Simulation summary

Within r2SCAN+rVV10, beta-Mn2V2O7 (remark: not the ground state) is found to have an energy of formation of -2.46 eV per atom.
orthorhombic RhCo2 [Immm] was studied in DFT (LDA) (remark: doubtful: it includes the strain energy of another functional's geometry), where its energy of formation equals 0.12 eV per atom.
Within DFT-PBE, monoclinic Sc6AlInN8 [Cm] (remark: doubtful: it includes the strain energy of another functional's geometry) is found to have an energy of formation of -1.55 eV per atom.
hexagonal ordered PdSe0.5Te0.5 [P-6m2] was studied in DFT-PBE, where its energy of formation equals -0.27 eV per atom.
Within SCAN, monoclinic NaH4AsO5 [P2_1/m] (remark: doubtful: it includes the strain energy of another functional's geometry) is found to have an energy of formation of -1.36 eV per atom.
Within SevenNet-l3i5 (machine-learned potential), tetragonal SrSnO3 [I4/mcm] is found to have an energy of formation of -2.21 eV per atom.
A 2D sheet of rhombohedral ordered InSe0.5S0.5 [R3m] (layer count 1) was studied in r2SCAN+D3(BJ), where its energy of formation equals -0.65 eV per atom.
trigonal Ga3AsSb2 [P3m1] was studied in DFT-PBE, where its energy of formation equals -0.21 eV per atom.
A 2D sheet of monoclinic TiSbSe2Te2 [Pm] (layer count 1) was studied in PBE+D3(BJ), where its energy of formation equals -0.36 eV per atom.
Within LAK, layered Cs3Sb2I9 (remark: doubtful: it includes the strain energy of another functional's geometry) is found to have an energy of formation of -1.19 eV per atom.
orthorhombic Zr3NbTi4Si8 [Pmm2] was studied in DFT-PBE, where its energy of formation equals -0.49 eV per atom.
triclinic Li6Sb2SeS5 [P1] was studied in DFT-PBEsol, where its energy of formation equals -0.92 eV per atom.
Within DFT-PBE, orthorhombic ordered Zr0.5Ti0.5N [Pmmn] (remark: doubtful: it includes the strain energy of another functional's geometry) is found to have an energy of formation of -1.90 eV per atom.
cubic CoN [F-43m] was studied in PW91 (remark: doubtful: it includes the strain energy of another functional's geometry), where its energy of formation equals 0.03 eV per atom.
Within DFT-r2SCAN, monoclinic PdNi7Ge4Si4 [Pm] is found to have an energy of formation of -0.36 eV per atom.
trigonal Mg2CdZnS4 [P3m1] was studied in DFT-PBE, where its energy of formation equals -1.05 eV per atom.